Relaxed structures from a DFT study of Be on Ga's site at the threading edge (a-type) dislocation in GaN (P63mc)

They can include metastable forms and reference structures, such as a clean host or a free molecule. Learned potentials proposed many of the starting structures, and made any amorphous part.

The defect in the dipole's cell (BeGa339N340, charge +1), relaxed in r2SCAN:
680
Lattice="27.1054 0 -0.0001 1.511 27.6512 -0.0001 0 0 10.3674" pbc="T T T"
Ga 16.189 1.612 0.001
Ga 19.519 1.555 0.001
Ga 22.859 1.604 -0.001
Ga 12.823 1.764 0.001
Ga 9.429 1.944 0
Ga 7.869 4.752 0
Ga 17.972 9.807 0.002
Ga 21.072 9.771 0.001
Ga 24.164 9.85 0
Ga 14.91 9.947 0.001
Ga 11.895 10.133 0
Ga 19.516 12.542 0.005
Ga 22.576 12.563 0.002
Ga 16.497 12.699 0.004
Ga 13.501 12.9 0.001
Ga 10.526 13.126 -0.001
Ga 21.031 15.258 0.001
Ga 18.056 15.432 0.003
Ga 15.08 15.668 0.005
Ga 12.081 15.866 0.003
Ga 9.047 16.017 0.001
Ga 19.649 18.133 0.05
Ga 16.736 18.423 0.009
Ga 13.707 18.608 0.008
Ga 10.627 18.748 0.004
Ga 4.375 18.797 -0.001
Ga 7.507 18.817 0.001
Ga 15.594 21.288 0.002
Ga 12.349 21.447 0.003
Ga 9.122 21.541 0.001
Ga 21.025 23.703 0.01
Ga 17.539 23.88 0.015
Ga 24.542 23.918 0.001
Ga 14.151 24.074 0.005
Ga 10.813 24.225 0.001
Ga 7.509 24.283 -0.001
Ga 19.345 26.493 0.004
Ga 22.717 26.498 0.002
Ga 15.947 26.653 0.007
Ga 26.139 26.667 0.001
Ga 2.443 26.843 -0.001
Ga 12.558 26.835 0.003
Ga 9.179 26.99 -0.001
Ga 18.904 21.082 0.08
N 2.091 7.362 1.95
N 5.211 7.797 1.948
N 6.78 7.808 1.95
N 17.976 9.819 1.947
N 21.076 9.781 1.945
N 24.168 9.862 1.943
N 14.908 9.963 1.948
N 11.878 10.149 1.945
N 27.208 10.058 1.94
N 3.033 10.38 1.921
N 8.943 10.421 1.923
N 5.987 10.653 1.898
N 19.524 12.563 1.94
N 22.567 12.587 1.937
N 16.51 12.721 1.945
N 25.575 12.781 1.937
N 13.511 12.922 1.946
N 1.43 13.073 1.934
N 10.534 13.14 1.938
N 4.434 13.298 1.927
N 7.525 13.318 1.928
N 21.025 15.302 1.925
N 18.067 15.46 1.938
N 24.008 15.474 1.927
N 15.091 15.692 1.949
N 26.96 15.79 1.938
N 12.092 15.885 1.945
N 2.878 15.995 1.937
N 9.058 16.035 1.94
N 5.966 16.073 1.938
N 22.44 18.103 1.891
N 16.713 18.442 1.946
N 25.33 18.501 1.936
N 13.7 18.624 1.95
N 1.266 18.699 1.94
N 4.374 18.803 1.943
N 7.509 18.822 1.945
N 10.629 18.759 1.947
N 23.312 21.151 1.936
N 26.541 21.345 1.942
N 19.52 1.528 1.966
N 16.194 1.583 1.967
N 22.856 1.572 1.965
N 12.825 1.737 1.966
N 26.248 1.722 1.963
N 2.559 1.907 1.966
N 9.426 1.92 1.968
N 5.996 2.084 1.973
N 17.881 4.277 1.96
N 21.163 4.263 1.959
N 24.472 4.334 1.959
N 14.587 4.37 1.962
N 0.729 4.494 1.961
N 11.246 4.532 1.964
N 4.168 4.706 1.97
N 7.82 4.724 1.972
N 19.523 7.01 1.954
N 22.732 7.031 1.953
N 16.322 7.076 1.955
N 25.954 7.146 1.952
N 13.122 7.215 1.956
N 9.893 7.413 1.952
N 19.624 18.254 1.984
N 18.843 21.004 2.027
N 15.552 21.291 1.956
N 12.34 21.443 1.957
N 2.662 21.482 1.95
N 5.895 21.549 1.952
N 9.122 21.535 1.954
N 21.037 23.631 1.989
N 17.553 23.83 1.982
N 24.537 23.88 1.969
N 14.154 24.05 1.968
N 27.946 24.077 1.96
N 4.195 24.22 1.959
N 10.817 24.205 1.963
N 7.509 24.265 1.961
N 19.353 26.453 1.975
N 22.711 26.456 1.973
N 15.957 26.615 1.972
N 26.134 26.628 1.966
N 2.439 26.81 1.963
N 12.563 26.806 1.967
N 5.831 26.964 1.966
N 9.184 26.963 1.967
Ga 17.849 0.672 2.594
Ga 21.191 0.674 2.593
Ga 14.478 0.814 2.595
Ga 24.583 0.822 2.592
Ga 0.888 0.999 2.592
Ga 11.089 0.998 2.595
Ga 4.309 1.169 2.59
Ga 7.683 1.17 2.591
Ga 16.216 3.436 2.592
Ga 19.519 3.38 2.592
Ga 22.83 3.423 2.591
Ga 12.884 3.583 2.592
Ga 26.185 3.564 2.591
Ga 2.484 3.75 2.595
Ga 9.501 3.766 2.596
Ga 5.997 3.965 2.596
Ga 17.906 6.122 2.592
Ga 21.134 6.106 2.592
Ga 14.684 6.216 2.592
Ga 24.374 6.176 2.59
Ga 0.529 6.332 2.588
Ga 11.45 6.376 2.59
Ga 3.819 6.531 2.589
Ga 8.175 6.553 2.592
Ga 19.517 8.847 2.595
Ga 16.399 8.917 2.596
Ga 22.649 8.867 2.594
Ga 25.756 8.981 2.593
Ga 13.324 9.06 2.595
Ga 1.7 9.187 2.593
Ga 10.291 9.247 2.595
Ga 4.61 9.555 2.586
Ga 7.378 9.572 2.586
Ga 17.975 11.648 2.597
Ga 21.054 11.604 2.595
Ga 24.128 11.689 2.593
Ga 14.947 11.806 2.595
Ga 27.15 11.897 2.589
Ga 11.946 12 2.592
Ga 3.005 12.2 2.588
Ga 8.973 12.243 2.59
Ga 5.987 12.409 2.588
Ga 19.505 14.37 2.599
Ga 22.563 14.394 2.594
Ga 16.507 14.554 2.596
Ga 25.578 14.604 2.587
Ga 13.527 14.768 2.594
Ga 1.433 14.902 2.588
Ga 10.531 14.972 2.592
Ga 4.443 15.101 2.59
Ga 7.506 15.122 2.591
Ga 20.991 17.073 2.601
Ga 18.081 17.272 2.592
Ga 24.011 17.266 2.584
Ga 15.141 17.534 2.599
Ga 26.926 17.622 2.588
Ga 12.122 17.722 2.594
Ga 2.853 17.816 2.589
Ga 5.95 17.893 2.59
Ga 9.054 17.858 2.592
Ga 22.295 19.781 2.634
Ga 17.041 20.258 2.587
Ga 25.07 20.318 2.578
Ga 13.888 20.452 2.591
Ga 28.208 20.521 2.584
Ga 4.302 20.63 2.587
Ga 10.704 20.588 2.59
Ga 7.506 20.651 2.589
Ga 19.201 22.85 2.618
Ga 22.873 22.962 2.6
Ga 15.779 23.114 2.598
Ga 26.31 23.167 2.588
Ga 2.56 23.313 2.587
Ga 12.442 23.276 2.592
Ga 5.865 23.384 2.589
Ga 9.149 23.37 2.59
Ga 21.027 25.549 2.596
Ga 17.615 25.688 2.596
Ga 24.466 25.729 2.59
Ga 14.214 25.888 2.595
Ga 27.884 25.913 2.59
Ga 10.842 26.048 2.592
Ga 4.168 26.062 2.59
Ga 7.508 26.109 2.59
Be 19.584 19.719 2.722
N 20.169 19.837 4.366
N 17.911 6.127 4.546
N 21.127 6.114 4.545
N 14.71 6.216 4.545
N 24.348 6.182 4.543
N 0.447 6.324 4.538
N 11.535 6.363 4.541
N 3.561 6.49 4.519
N 8.437 6.51 4.521
N 19.515 8.843 4.539
N 16.402 8.907 4.539
N 22.642 8.864 4.537
N 13.341 9.043 4.537
N 25.74 8.971 4.533
N 1.66 9.169 4.529
N 10.333 9.223 4.532
N 4.538 9.54 4.498
N 7.453 9.557 4.499
N 17.966 11.633 4.535
N 21.053 11.596 4.534
N 24.136 11.677 4.53
N 14.939 11.786 4.536
N 27.154 11.885 4.53
N 11.942 11.98 4.536
N 3.001 12.196 4.52
N 8.978 12.237 4.522
N 5.987 12.374 4.509
N 19.495 14.35 4.529
N 22.579 14.374 4.524
N 16.494 14.53 4.534
N 25.581 14.603 4.525
N 13.518 14.749 4.538
N 1.437 14.894 4.527
N 10.523 14.961 4.533
N 4.448 15.086 4.525
N 7.498 15.106 4.526
N 21.024 17.013 4.509
N 18.074 17.242 4.519
N 23.97 17.298 4.509
N 15.15 17.52 4.544
N 26.904 17.617 4.53
N 12.123 17.711 4.541
N 2.846 17.81 4.533
N 5.944 17.888 4.534
N 9.049 17.85 4.537
N 21.751 19.875 4.456
N 17.137 20.246 4.547
N 24.899 20.307 4.528
N 28.159 20.523 4.541
N 4.285 20.635 4.543
N 10.709 20.591 4.547
N 7.502 20.656 4.544
N 5.861 23.399 4.55
N 17.847 0.694 4.561
N 21.195 0.697 4.56
N 14.475 0.843 4.558
N 24.583 0.851 4.555
N 0.886 1.028 4.556
N 11.089 1.024 4.559
N 4.313 1.202 4.561
N 7.678 1.201 4.562
N 19.519 3.396 4.553
N 22.828 3.442 4.552
N 16.218 3.452 4.554
N 12.891 3.598 4.554
N 26.176 3.584 4.551
N 2.47 3.764 4.559
N 9.514 3.777 4.561
N 5.996 4.024 4.572
N 13.916 20.452 4.551
N 19.219 22.932 4.585
N 22.848 22.964 4.568
N 15.794 23.125 4.567
N 26.288 23.17 4.555
N 2.55 23.329 4.55
N 12.446 23.291 4.557
N 9.147 23.385 4.552
N 21.031 25.576 4.572
N 17.611 25.728 4.564
N 24.464 25.755 4.557
N 14.214 25.913 4.56
N 27.879 25.938 4.555
N 4.168 26.089 4.555
N 7.507 26.131 4.555
N 10.837 26.074 4.558
Ga 4.884 7.715 5.082
Ga 7.111 7.731 5.085
Ga 16.188 1.613 5.185
Ga 19.519 1.555 5.184
Ga 22.859 1.605 5.183
Ga 12.822 1.765 5.184
Ga 26.248 1.755 5.182
Ga 2.556 1.934 5.182
Ga 9.429 1.944 5.183
Ga 5.997 2.12 5.179
Ga 17.88 4.293 5.182
Ga 21.161 4.281 5.181
Ga 14.592 4.385 5.18
Ga 24.466 4.354 5.179
Ga 0.711 4.509 5.176
Ga 11.264 4.543 5.177
Ga 4.122 4.734 5.182
Ga 7.868 4.752 5.184
Ga 19.521 7.013 5.182
Ga 22.719 7.035 5.18
Ga 16.332 7.075 5.181
Ga 25.91 7.146 5.177
Ga 13.166 7.211 5.178
Ga 1.946 7.352 5.176
Ga 10.043 7.401 5.178
Ga 17.971 9.806 5.186
Ga 21.072 9.771 5.185
Ga 24.164 9.85 5.184
Ga 14.909 9.946 5.185
Ga 27.194 10.045 5.181
Ga 11.894 10.132 5.183
Ga 3.012 10.376 5.176
Ga 8.968 10.417 5.177
Ga 5.989 10.576 5.164
Ga 19.515 12.539 5.19
Ga 22.576 12.562 5.187
Ga 16.494 12.695 5.187
Ga 25.586 12.764 5.182
Ga 13.5 12.899 5.185
Ga 1.442 13.059 5.179
Ga 10.526 13.126 5.182
Ga 4.45 13.268 5.179
Ga 7.513 13.288 5.18
Ga 21.03 15.248 5.198
Ga 18.047 15.421 5.194
Ga 24.012 15.461 5.184
Ga 15.077 15.666 5.189
Ga 26.976 15.769 5.181
Ga 12.08 15.866 5.187
Ga 2.892 15.976 5.182
Ga 9.046 16.017 5.185
Ga 5.967 16.058 5.182
Ga 19.624 18.095 5.177
Ga 22.397 18.093 5.201
Ga 16.727 18.417 5.202
Ga 25.317 18.479 5.187
Ga 13.701 18.608 5.191
Ga 1.263 18.686 5.184
Ga 10.625 18.749 5.187
Ga 4.373 18.797 5.183
Ga 7.506 18.817 5.184
Ga 18.841 21.107 5.17
Ga 23.211 21.166 5.187
Ga 15.58 21.286 5.192
Ga 26.492 21.34 5.181
Ga 12.345 21.447 5.186
Ga 2.649 21.49 5.18
Ga 9.12 21.541 5.184
Ga 5.891 21.558 5.182
Ga 21.018 23.709 5.208
Ga 17.534 23.893 5.202
Ga 24.545 23.926 5.193
Ga 14.148 24.075 5.19
Ga 27.949 24.104 5.184
Ga 4.197 24.243 5.182
Ga 10.812 24.225 5.185
Ga 7.508 24.283 5.183
Ga 19.343 26.495 5.189
Ga 22.716 26.499 5.186
Ga 15.945 26.657 5.189
Ga 26.14 26.669 5.185
Ga 2.443 26.843 5.183
Ga 12.557 26.836 5.186
Ga 5.836 26.992 5.182
Ga 9.178 26.99 5.183
N 19.521 1.531 7.149
N 22.856 1.574 7.149
N 12.822 1.742 7.15
N 26.249 1.725 7.147
N 2.56 1.908 7.149
N 17.881 4.279 7.144
N 21.164 4.264 7.143
N 24.472 4.335 7.143
N 14.587 4.371 7.145
N 0.73 4.494 7.145
N 11.245 4.534 7.148
N 19.523 7.01 7.137
N 22.733 7.032 7.136
N 16.322 7.076 7.138
N 25.954 7.146 7.136
N 13.121 7.215 7.139
N 2.092 7.362 7.133
N 9.893 7.413 7.136
N 5.211 7.797 7.132
N 6.78 7.808 7.133
N 17.976 9.819 7.131
N 21.076 9.781 7.129
N 24.168 9.861 7.127
N 14.906 9.96 7.132
N 11.878 10.148 7.129
N 27.209 10.057 7.124
N 3.033 10.379 7.104
N 8.943 10.421 7.106
N 5.987 10.653 7.081
N 19.525 12.564 7.124
N 22.57 12.586 7.121
N 16.505 12.713 7.129
N 25.578 12.779 7.12
N 13.51 12.921 7.13
N 1.432 13.072 7.118
N 10.533 13.14 7.122
N 4.435 13.297 7.11
N 7.525 13.318 7.112
N 21.033 15.301 7.116
N 18.05 15.441 7.128
N 24.016 15.476 7.113
N 15.086 15.69 7.132
N 26.967 15.788 7.122
N 12.089 15.884 7.129
N 2.881 15.994 7.12
N 9.057 16.035 7.124
N 5.967 16.072 7.121
N 19.574 18.124 7.085
N 22.478 18.135 7.097
N 16.7 18.446 7.14
N 25.354 18.503 7.12
N 13.689 18.624 7.133
N 1.277 18.698 7.124
N 4.378 18.803 7.127
N 7.509 18.823 7.129
N 10.625 18.759 7.131
N 18.601 21.148 7.103
N 23.454 21.177 7.103
N 15.505 21.297 7.144
N 26.567 21.342 7.13
N 12.324 21.446 7.14
N 2.671 21.483 7.133
N 9.117 21.536 7.138
N 5.896 21.55 7.135
N 27.951 24.08 7.144
N 4.196 24.221 7.143
N 10.813 24.208 7.147
N 7.508 24.266 7.144
N 26.137 26.635 7.149
N 2.441 26.812 7.147
N 5.831 26.965 7.149
N 16.194 1.586 7.151
N 9.425 1.922 7.152
N 5.996 2.084 7.157
N 4.168 4.706 7.154
N 7.819 4.725 7.156
N 21.031 23.639 7.18
N 17.524 23.877 7.168
N 24.551 23.9 7.154
N 14.144 24.058 7.151
N 19.352 26.46 7.16
N 22.713 26.461 7.157
N 15.948 26.63 7.154
N 12.559 26.81 7.15
N 9.183 26.965 7.151
Ga 19.908 19.936 7.694
Ga 22.137 19.959 7.675
Ga 17.85 0.676 7.778
Ga 21.191 0.677 7.776
Ga 14.474 0.824 7.779
Ga 24.585 0.826 7.776
Ga 0.889 1.001 7.776
Ga 11.087 1.001 7.778
Ga 4.309 1.17 7.774
Ga 7.683 1.171 7.775
Ga 16.216 3.438 7.776
Ga 19.519 3.382 7.776
Ga 22.83 3.424 7.775
Ga 12.882 3.586 7.776
Ga 26.186 3.565 7.774
Ga 2.484 3.751 7.778
Ga 9.5 3.767 7.779
Ga 5.997 3.965 7.78
Ga 17.906 6.123 7.776
Ga 21.134 6.107 7.775
Ga 14.684 6.217 7.775
Ga 24.374 6.176 7.774
Ga 0.529 6.332 7.772
Ga 11.449 6.377 7.774
Ga 3.819 6.531 7.773
Ga 8.175 6.553 7.775
Ga 19.517 8.848 7.778
Ga 16.399 8.917 7.779
Ga 22.649 8.867 7.777
Ga 25.757 8.98 7.777
Ga 13.323 9.059 7.779
Ga 1.7 9.187 7.777
Ga 10.291 9.247 7.779
Ga 4.61 9.554 7.77
Ga 7.377 9.571 7.77
Ga 17.976 11.648 7.78
Ga 21.055 11.605 7.779
Ga 24.13 11.689 7.776
Ga 14.944 11.802 7.779
Ga 27.151 11.896 7.773
Ga 11.945 11.999 7.776
Ga 3.006 12.199 7.772
Ga 8.972 12.242 7.773
Ga 5.987 12.408 7.772
Ga 19.506 14.374 7.782
Ga 22.571 14.395 7.777
Ga 16.498 14.542 7.781
Ga 25.582 14.605 7.771
Ga 13.523 14.767 7.777
Ga 1.436 14.9 7.772
Ga 10.529 14.971 7.775
Ga 4.445 15.1 7.774
Ga 7.506 15.121 7.775
Ga 21.02 17.092 7.77
Ga 18.062 17.257 7.788
Ga 24.013 17.286 7.764
Ga 15.13 17.533 7.781
Ga 26.935 17.62 7.772
Ga 12.116 17.72 7.778
Ga 2.859 17.815 7.773
Ga 5.951 17.892 7.774
Ga 9.052 17.858 7.776
Ga 16.996 20.269 7.79
Ga 25.075 20.317 7.77
Ga 13.865 20.454 7.777
Ga 28.218 20.521 7.767
Ga 4.305 20.63 7.77
Ga 10.696 20.589 7.774
Ga 7.505 20.651 7.773
Ga 19.16 22.901 7.796
Ga 22.897 22.947 7.775
Ga 15.766 23.12 7.778
Ga 26.315 23.164 7.767
Ga 2.562 23.313 7.77
Ga 12.437 23.278 7.775
Ga 5.865 23.384 7.772
Ga 9.147 23.371 7.774
Ga 21.03 25.552 7.779
Ga 17.603 25.715 7.785
Ga 24.47 25.738 7.777
Ga 14.209 25.894 7.779
Ga 27.885 25.915 7.774
Ga 4.168 26.063 7.773
Ga 7.508 26.11 7.774
Ga 10.84 26.05 7.776
N 17.847 0.694 9.745
N 21.195 0.696 9.744
N 14.476 0.841 9.744
N 24.583 0.85 9.739
N 0.886 1.028 9.74
N 11.089 1.023 9.743
N 4.313 1.202 9.745
N 7.678 1.201 9.746
N 19.519 3.395 9.737
N 22.828 3.442 9.736
N 16.218 3.451 9.737
N 12.891 3.598 9.738
N 26.176 3.583 9.735
N 2.47 3.765 9.742
N 9.515 3.777 9.745
N 17.911 6.127 9.729
N 21.127 6.114 9.729
N 14.71 6.216 9.728
N 24.348 6.181 9.726
N 0.447 6.323 9.722
N 11.535 6.363 9.725
N 3.561 6.49 9.703
N 8.438 6.51 9.704
N 19.515 8.843 9.723
N 16.402 8.907 9.723
N 22.642 8.863 9.721
N 13.342 9.044 9.721
N 25.74 8.97 9.717
N 1.661 9.168 9.712
N 10.333 9.224 9.716
N 4.538 9.54 9.682
N 7.453 9.557 9.683
N 17.967 11.634 9.719
N 21.054 11.596 9.718
N 24.136 11.676 9.715
N 14.941 11.788 9.721
N 27.155 11.883 9.713
N 11.943 11.98 9.72
N 3.001 12.195 9.704
N 8.979 12.237 9.706
N 5.988 12.374 9.692
N 19.498 14.351 9.712
N 22.58 14.374 9.708
N 16.499 14.536 9.721
N 25.586 14.599 9.71
N 13.521 14.751 9.723
N 1.439 14.893 9.711
N 10.524 14.961 9.717
N 4.449 15.086 9.709
N 7.499 15.106 9.71
N 21.015 17.025 9.693
N 18.106 17.263 9.724
N 23.986 17.287 9.696
N 15.157 17.521 9.726
N 26.911 17.616 9.716
N 12.126 17.711 9.725
N 2.849 17.81 9.717
N 5.946 17.888 9.718
N 9.051 17.851 9.721
N 20.258 19.859 9.718
N 21.816 19.867 9.727
N 24.914 20.311 9.733
N 13.922 20.452 9.739
N 28.166 20.524 9.727
N 4.288 20.636 9.727
N 10.711 20.591 9.732
N 7.503 20.656 9.729
N 22.856 22.956 9.748
N 15.793 23.127 9.747
N 26.291 23.173 9.736
N 2.551 23.33 9.734
N 12.447 23.291 9.741
N 5.862 23.4 9.734
N 9.148 23.385 9.736
N 24.464 25.754 9.745
N 14.214 25.913 9.745
N 27.88 25.939 9.739
N 4.169 26.089 9.739
N 7.507 26.131 9.739
N 10.838 26.073 9.742
N 5.996 4.024 9.756
N 17.168 20.258 9.757
N 19.22 22.908 9.776
N 21.032 25.575 9.756
N 17.612 25.725 9.754
Ga 4.885 7.715 10.266
Ga 7.111 7.731 10.268
Ga 5.99 10.576 10.348
Ga 22.412 18.109 10.328
Ga 23.186 21.139 10.348
Ga 26.248 1.754 10.366
Ga 2.557 1.934 10.365
Ga 5.997 2.119 10.363
Ga 17.88 4.293 10.366
Ga 21.161 4.281 10.365
Ga 14.592 4.385 10.364
Ga 24.465 4.354 10.362
Ga 0.711 4.509 10.36
Ga 11.265 4.543 10.361
Ga 4.122 4.734 10.366
Ga 19.521 7.013 10.366
Ga 22.719 7.035 10.364
Ga 16.332 7.076 10.365
Ga 25.91 7.146 10.361
Ga 13.167 7.211 10.362
Ga 1.946 7.352 10.36
Ga 10.043 7.401 10.362
Ga 27.194 10.045 10.365
Ga 3.012 10.376 10.359
Ga 8.969 10.417 10.361
Ga 25.587 12.763 10.364
Ga 1.443 13.059 10.363
Ga 4.451 13.268 10.363
Ga 7.514 13.288 10.364
Ga 24.016 15.459 10.36
Ga 26.977 15.769 10.363
Ga 2.893 15.976 10.366
Ga 5.968 16.058 10.366
Ga 25.321 18.481 10.362
Ga 1.266 18.687 10.366
Ga 26.494 21.341 10.354
Ga 2.651 21.491 10.364
Ga 5.892 21.558 10.366
Ga 27.948 24.104 10.365
Ga 4.198 24.243 10.365
Ga 5.837 26.992 10.366
